Computed values

* bare Rh(111) slab, N atom (bonded to 2 C and Ta; one of 2 alike) of intact adsorbed Ta(NMe2)5, areal coverage of 1.01 per square nanometer: r2SCAN on r2SCAN+rVV10 geometries (remark: at best metastable, as a reacted form is lower) ground-state partial charge on N from Bader analysis -1.23 e, spread of initial-state N 1s binding-energy shifts over like sites (maximum minus minimum) 0.21 eV
* sinoite (Si2N2O), hydrogen–vacancy complex (H_i–V_O), net charge -1 e: DFT-r2SCAN net atomic charge from Bader analysis for one N atom 3.6 Å from the center of the defect -2.31 e, net atomic charge from Bader analysis for one Si atom 3.7 Å from the center of the defect 3.12 e, average partial charge from Bader analysis of 2 silicon atoms 3.9 Å away from the defect center 3.12 e, net atomic charge from Bader analysis for one O atom 4.1 Å from the center of the defect -1.65 e, net atomic charge from Bader analysis for one Si atom 4.4 Å from the center of the defect 3.11 e
* (0001) surface of β-Si3N4 with NH2 and NH coverages of 6.0 and 6.0 nm⁻², surface N atom (bonded to 2 H and Si, and to O of the adsorbate; level with the adsorbate-free surface's top heavy atom) beside adsorbed atomic O, areal coverage of 0.67 per square nanometer: r2SCAN on r2SCAN+rVV10 geometries (remark: at best metastable, as a reacted form is lower) ground-state partial charge on N from Bader analysis -0.92 e, Bader charge of N with the core hole (hole charge included) -1.02 e
* hexagonal GaN, gallium-on-nitrogen antisite defect, charge +4, atom: N with 5 Ga at 1.97 to 2.13 Å, 2.1 Å from the defect: DFT-r2SCAN ground-state q_Bader(N) -1.60 e, change in N Bader charge relative to the perfect crystal 0.01 e